Calculated properties

compound  system  theory  remark  result
amorphous InGaZnO4 (cooled at 270 K/ps)  Ga atom (bonded to 4 O at 1.81 to 1.90 Å), defect-free, quenched sample 1  HSE06 on r2SCAN geometries  such values missed their lab check; a learned potential made the glass  ⁷¹Ga quadrupolar coupling constant C_Q 19.0 MHz
a-InGaZnO (In:Ga:Zn = 3:1:1)  Ga atom (bonded to 4 O at 1.83 to 1.88 Å), pristine structure from quench run 3  r²SCAN  such values missed their lab check; a learned potential made the glass  ⁷¹Ga quadrupolar coupling constant C_Q 12.7 MHz; EFG tensor asymmetry 0.78
a-InGaZnO (In:Ga:Zn = 1:2:1)  Ga atom (bonded to 5 O; to 4 O without the defect; 2.55 Å from the defect) at an O vacancy holding two H (charge +2; as one H on metal and a hydroxyl; the missing O was bonded to 1 In, 2 Ga and 1 Zn; nearest metals Ga at 1.7 Å, Ga at 2.2 Å, In at 2.4 Å, Zn at 2.5 Å and Zn at 3.6 Å)  LAK on r2SCAN geometries  such values missed their lab check; a learned potential made the glass  ⁷¹Ga quadrupolar coupling constant C_Q -13.7 MHz
amorphous In-Ga oxide (In:Ga = 3:1)  Ga atom (bonded to 6 O; to 5 O without the defect; 3.95 Å from the defect) at an O vacancy holding one H (charge -1; as H on metal; the missing O was bonded to 3 In and 1 Ga; nearest metals Ga at 1.3 Å, In at 1.7 Å, In at 2.6 Å, In at 2.6 Å and In at 3.7 Å)  HSE06 on r2SCAN geometries  such values missed their lab check; a learned potential made the glass; metals trap two of the electrons, and in HSE06 such forms are almost never as stable as charge +1  ⁷¹Ga quadrupolar coupling constant C_Q -4.6 MHz
amorphous In-Ga oxide (In:Ga = 1:2)  Ga atom (bonded to 4 O at 1.81 to 1.90 Å) (the higher in coupling of 2 such), defect-free, quenched sample 1  r2SCAN with semicore states  such values missed their lab check; a learned potential made the glass  ⁷¹Ga quadrupolar coupling constant C_Q 17.7 MHz
amorphous In-Ga-O with In:Ga = 1:1  Ga atom (bonded to 5 O; 3.06 Å from the defect) at an O vacancy holding one H (charge +1; as H on metal; the missing O was bonded to 3 In and 1 Ga; nearest metals Ga at 1.9 Å, In at 2.2 Å, In at 2.5 Å, In at 2.8 Å and In at 3.2 Å)  LAK on r2SCAN geometries  such values missed their lab check; a learned potential made the glass  ⁷¹Ga quadrupolar coupling constant C_Q 17.0 MHz
amorphous In-Ga oxide (In:Ga = 1:5)  Ga atom (bonded to 4 O; 3.66 Å from the defect) at an O vacancy holding one H (charge -1; as H on metal; the missing O was bonded to 3 Ga; nearest metals Ga at 1.8 Å, Ga at 1.9 Å, Ga at 2.2 Å, Ga at 3.3 Å and Ga at 3.9 Å)  HSE06 on r2SCAN geometries  such values missed their lab check; a learned potential made the glass; metals trap two of the electrons, and in HSE06 such forms are almost never as stable as charge +1; the sign means little, as η is near 1  ⁷¹Ga quadrupolar coupling constant C_Q 14.5 MHz
amorphous Ga2O3  Ga atom (bonded to 5 O; 3.46 Å from the defect) at interstitial H (charge -1; as H on metal; nearest metals Ga at 1.5 Å, Ga at 1.9 Å, Ga at 2.9 Å, Ga at 3.2 Å and Ga at 3.3 Å)  r²SCAN  such values missed their lab check; a learned potential made the glass; usually not the lowest form at this charge  ⁷¹Ga quadrupolar coupling constant C_Q -20.3 MHz; EFG tensor asymmetry 0.89
a-InGaZnO (In:Ga:Zn = 1:3:2)  Ga atom (bonded to 4 O; 3.75 Å from the defect) at an O vacancy holding one H (charge +1; as H on metal; the missing O was bonded to 2 In, 1 Ga and 1 Zn; nearest metals Ga at 1.7 Å, In at 2.1 Å, In at 2.6 Å, Zn at 2.6 Å and Ga at 3.7 Å)  LAK on r2SCAN geometries  such values missed their lab check; a learned potential made the glass  ⁷¹Ga quadrupolar coupling constant C_Q -16.9 MHz
amorphous In-Ga-Zn oxide (In:Ga:Zn = 1:1:4)  Ga atom (bonded to 4 O at 1.83 to 1.87 Å), defect-free, quenched sample 3  LAK on r2SCAN geometries  such values missed their lab check; a learned potential made the glass  ⁷¹Ga quadrupolar coupling constant C_Q -9.1 MHz
amorphous Ga-Zn-O with Ga:Zn = 2:1  Ga atom (bonded to 4 O at 1.79 to 1.95 Å), pristine structure from quench run 1  HSE06 on r2SCAN geometries  such values missed their lab check; a learned potential made the glass  ⁷¹Ga quadrupolar coupling constant C_Q 16.2 MHz
a-InGaZnO (In:Ga:Zn = 3:1:2)  Ga atom (bonded to 5 O; to 4 O without the defect; 3.05 Å from the defect) at an O vacancy holding one H (charge +1; as H on metal; the missing O was bonded to 2 In, 1 Ga and 1 Zn; nearest metals In at 2.0 Å, In at 2.2 Å, Ga at 2.3 Å, Zn at 2.9 Å and Ga at 3.3 Å)  r²SCAN  such values missed their lab check; a learned potential made the glass  ⁷¹Ga quadrupolar coupling constant C_Q 22.8 MHz; EFG tensor asymmetry 0.14
amorphous Ga-Zn oxide (Ga:Zn = 5:1)  Ga atom (bonded to 4 O at 1.82 to 1.88 Å) (the lower in coupling of 2 such), defect-free, quenched sample 1  r2SCAN with semicore states  such values missed their lab check; a learned potential made the glass  ⁷¹Ga quadrupolar coupling constant C_Q 12.1 MHz
a-InGaZnO (In:Ga:Zn = 5:1:6)  Ga atom (neighbours O at 1.84, 1.85 and 1.87 Å; H at 1.64 Å; nearest metal Zn at 3.01 Å; 1.64 Å from the defect) at an O vacancy holding two H (charge +2; as one H on metal and a hydroxyl; the missing O was bonded to 1 In, 1 Ga and 1 Zn; nearest metals Zn at 1.7 Å, Ga at 2.0 Å, In at 2.8 Å, Zn at 3.3 Å and Zn at 3.3 Å)  LAK on r2SCAN geometries  such values missed their lab check; a learned potential made the glass  ⁷¹Ga quadrupolar coupling constant C_Q -15.2 MHz; EFG tensor asymmetry 0.33
a-InGaZnO (In:Ga:Zn = 2:2:1)  Ga atom (bonded to 4 O at 1.79 to 1.87 Å), pristine structure from quench run 1  r²SCAN  such values missed their lab check; a learned potential made the glass  ⁷¹Ga quadrupolar coupling constant C_Q 14.8 MHz; EFG tensor asymmetry 0.82
amorphous Ga-Zn-O with Ga:Zn = 1:2  Ga atom (bonded to 4 O; 3.63 Å from the defect) at an O vacancy holding one H (charge +1; as H on metal; the missing O was bonded to 2 Ga and 2 Zn; nearest metals Ga at 1.7 Å, Zn at 2.5 Å, Zn at 2.7 Å, Zn at 3.4 Å and Ga at 3.6 Å)  r²SCAN  such values missed their lab check; a learned potential made the glass; includes a lasting rearrangement of the glass  ⁷¹Ga quadrupolar coupling constant C_Q 19.0 MHz; EFG tensor asymmetry 0.74